{"formula": "aqueous cleavage of the Si-O bond of SiH-O at a corner of the cage Si4O6, whose other corners bear H (a cluster model of hydrogen silsesquioxane) by F⁻", "case": "3 additional explicit H₂O, etchant at 1 mol L⁻¹, associative reaction path", "xc": "ωB97M-V/C-PCM//B3LYP-D4", "remark": "this method missed its lab check; rough, as its top isn't a saddle", "Gibbs free energy barrier at 25 °C (largest rise from the reactants or any preceding minimum) [kJ/mol]": 46.7, "log10 of the pseudo-first-order Eyring rate constant per bond in s⁻¹ at 25 °C and 1 mol/L etchant": 4.6}
{"formula": "gas-phase reaction Bi(nPr)3 → Bi(nPr)2 + nPr", "xc": "a collision-limit estimate on CCSD(T)//PBE0-D3(BJ)", "remark": "not checked against measurements", "upper-bound log10 k(p→∞) at 200 °C, with k in s⁻¹": -2.3, "upper-bound log10 k(p→∞) at 300 °C, with k in s⁻¹": 1.8, "upper-bound log10 k(p→∞) at 400 °C, with k in s⁻¹": 4.6}
{"formula": "clean Ru(0001) surface", "case": "reaction Ru(chd)(CO)3 → Ru(chd)(CO)2* + CO* (Ru(chd)(CO)3 = tricarbonyl(1,3-cyclohexadiene)ruthenium) at a full inhibitor layer of butanal (bound by butanal → C4H7O* + ½ H2; 3.8 per nm²), in-plane cell area 1.57 nm², pressure of the gas 10 Pa", "xc": "transition-state theory on r2SCAN+rVV10", "remark": "not checked against measurements; an unconfirmed saddle; with estimated vibrations", "Arrhenius activation energy of the reaction from the adsorbed state at 250 °C [eV]": 1.09, "log10 of the prefactor of the reaction from the adsorbed state in s⁻¹ at 250 °C": 10.2, "log10 of the rate constant from the adsorbed state in s⁻¹ at 250 °C": -0.3, "base-10 logarithm of the reactive sticking coefficient, 250 °C": -12.2}
{"formula": "amorphous RuO2 film on Ru(0001) bearing 3.8 OH/nm² (model of the native oxide on Ru)", "case": "reaction [C4H9S]* + Ru(tmm)(CO)3 → [C4H9S]Ru(tmm)(CO)2* + CO (Ru(tmm)(CO)3 = tricarbonyl(trimethylenemethane)ruthenium) at a full inhibitor layer of butanethiol (bound by BuSH + OH* → C4H9S* + H2O; 3.8 per nm²), less one molecule per cell,, in-plane cell area 1.57 nm², pressure of the gas 10 Pa", "xc": "transition-state theory on r2SCAN+rVV10", "remark": "not checked against measurements; an unconfirmed saddle; its electronic state is in doubt; one patch of a glass that a learned potential made; the reference layer relaxed to a lower form; with estimated vibrations", "log10(net TOF / s⁻¹) at 150 °C, without competing reactions": -18.8, "log10(net TOF / s⁻¹) at 250 °C, without competing reactions": -15.5, "log10(net TOF / s⁻¹) at 350 °C, without competing reactions": -13.2}
{"formula": "InGaZnO4 glass", "case": "reaction In-O + H2O → In-OH + H-O of one molecule with one In-O bond, site: one bond selected for low TS energy, length: 2.12 Å, attacked In neighbours: 6 O, leaving O neighbours: 1 Zn + 2 In, angles to the bond at O: 116°, 138°", "xc": "r2SCAN+rVV10", "remark": "barely checked against measurements; a learned potential made the glass; other bonds change too; probably about 0.2 eV too low, to judge by coupled cluster on molecules; the search is unsure in glasses with a metal; the attacked bond doesn't fully break", "E(TS) − E(free molecule) − E(empty glass) [eV]": -0.21}
{"formula": "amorphous phase of In-Ga-Zn-O with 4:1:1 cation stoichiometry", "case": "O atom (neighbours Ga at 1.90 Å (which has 6 O), Zn at 1.96 Å (5 O), In at 2.02 Å (5 O); 3.18 Å from the defect) at an O vacancy (charge +2; the missing O was bonded to 3 In and 1 Zn; nearest metals In at 2.4 Å, In at 2.6 Å, Zn at 2.6 Å, In at 2.7 Å and In at 3.3 Å)", "xc": "r2SCAN with half a core hole", "remark": "such values missed their lab check; a learned potential made the glass", "O K-edge absorption onset shift relative to the same atom without the defect [eV]": -0.82, "centre-of-gravity shift of the O K-edge absorption spectrum with respect to the same atom in the defect-free cell [eV]": 0.80}
{"formula": "α-cristobalite SiO2(101) surface with 4.9 single silanol groups per nm²", "case": "surface O atom (bonded to Si, and to Al of the adsorbate; 0.4 Å below the adsorbate-free surface's top heavy atom) beside the adsorbed product of the step Al-O-H* + Hf(NMe2)4 → Al-O-Hf(NMe2)3* + HNMe2 (earlier: AlMe3 monomer binds at O-H and loses Me as CH4, then H2O replaces the grafted group's Me with OH, releasing CH4 (twice)), adsorption density 0.61 nm⁻²", "xc": "r2SCAN+rVV10", "remark": "the product may have lower forms", "interatomic distance between bonded O and Si atoms [Å]": 1.59, "d(O–Al_ads) [Å]": 1.72}
{"formula": "first transition state for Si-N bond breaking in silicon nitride wet etching (cluster model Si(NHSiH3)3-NH2, aqueous, H2O attack assisted by H3PO4)", "case": "3 further explicit waters, etchant at 1 mol/L, associative path; at this point: Si-O forms", "xc": "ωB97M-V/SMD//B3LYP-D4", "Wiberg bond order (WBO) of the silicon–nitrogen bond to the leaving group": 0.52, "IAO-derived charge of the silicon center [e]": 1.75, "IAO charge on the leaving N [e]": -0.76, "Wiberg bond index (WBI) for the incipient Si–O bond": 0.07}
{"formula": "single Ru atom on freestanding 1H-WSe2 monolayer with one Se vacancy in the top Se layer", "xc": "rev-vdW-DF2 on r2SCAN+rVV10 geometries", "remark": "the same calculation in r2SCAN+rVV10 missed its lab check", "binding energy at the most stable site, relative to the free atom (positive = bound) [eV]": 5.12, "transition-state energy relative to the isolated atom, for passage through the sheet [eV]": -1.92, "energy at the most stable site relative to an adatom on the pristine sheet [eV]": -2.61, "energy at the top of the pass-through path measured from the adatom state on the pristine monolayer [eV]": 0.59}
{"formula": "extra Mo atom in organosilicate glass (SiCOH) whose bridges are one-quarter CH2", "case": "+2 charge state, Fermi level at the middle of the gap, averaged over supercells using the most stable site in each", "xc": "r2SCAN meta-GGA", "remark": "not checked against measurements; the glass is a bond-switching model", "dissolution energy relative to bulk Mo [eV]": 6.29, "solution energy relative to an isolated Mo atom [eV]": 0.68}
{"formula": "amorphous phase of In-Ga-Zn-O with 3:2:1 cation stoichiometry", "case": "O atom (bonded to 2 Ga and 1 Zn; 3.37 Å from the defect) at an O vacancy holding one H (charge +1; as H on metal; the missing O was bonded to 2 In and 2 Ga; nearest metals In at 2.0 Å, Ga at 2.3 Å, In at 2.3 Å, Ga at 2.4 Å and In at 2.9 Å)", "xc": "r2SCAN meta-GGA", "remark": "such values missed their lab check; a learned potential made the glass; the sign means little, as η is near 1", "nuclear quadrupole coupling constant C_Q of ¹⁷O [MHz]": 4.10, "η (EFG)": 0.94}
{"formula": "Ga2O3 in the amorphous phase", "case": "O atom (neighbours Ga at 1.82 Å (which has 4 O), Ga at 1.84 Å (5 O), Ga at 1.85 Å (4 O)), defect-free quenched configuration #1", "xc": "HSE06 ΔSCF on r2SCAN geometries", "remark": "not checked against measurements; a learned potential made the glass", "XPS chemical shift ΔEb of the O 1s level relative to its mean in the defect-free film [eV]": 0.51}